bare amorphous InGaZnO$_4$ substrate, Zn atom (in CH3Zn; bonded to C, and to 2 O of the surface) of reacted ZnMe2 (split into CH3Zn (on O) and CH3 (on In)), adsorption density 0.86 nm⁻² by HSE06 ΔSCF on r2SCAN+rVV10 geometries (remark: its lab check passed, but had no case like this; one small patch, and a learned potential made the glass; its calibration, in a metal, may not carry over; other products may be lower) -> E$_B$(Zn 2p3/2) (adsorbate-free surface E$_{vac}$ = 0, calibrated to one experimental line) 1027.38 eV
hydroxylated (0001) surface of wurtzite ZnO with 5.6 bridging OH groups per nm², surface Zn atom (bonded to 4 O; 1.2 Å below the adsorbate-free surface's top heavy atom; one of 3 alike) beside reacted AlMe2Cl (split into C2H6Al (on O) and Cl (on Zn)), adsorption density 0.92 nm⁻² by HSE06 ΔSCF on r2SCAN+rVV10 geometries (remark: its lab check passed, but had no case like this; the slab has an unscreened polarization field; the slab's own field lowers the top's lines by roughly 0.2 eV against the substrate's; its calibration, in a metal, may not carry over; other products may be lower) -> E$_B$(Zn 2p3/2) (adsorbate-free surface E$_{vac}$ = 0, calibrated to one experimental line) 1024.60 eV